Within HSE06+SOC, n-type conduction in PbSnTe2 in R3m is found to have a Seebeck coefficient at 600 K (doping 1e+18 per cm³) of -65 μV/K, a Seebeck coefficient at 600 K (doping 1e+19 per cm³) of -197 μV/K, a Seebeck coefficient at 600 K (doping 1e+20 per cm³) of -172 μV/K and a Seebeck coefficient at 600 K (doping 1e+21 per cm³) of -56 μV/K.
MgPdTeO6 in P-31c (at 600 K) was studied in r2SCAN, where its lattice thermal conductivity within one 100 nm grain (a) equals 7.2 W/(m K), its lattice thermal conductivity within one 100 nm grain (b) equals 7.2 W/(m K) and its lattice thermal conductivity within one 100 nm grain (c) equals 2.5 W/(m K).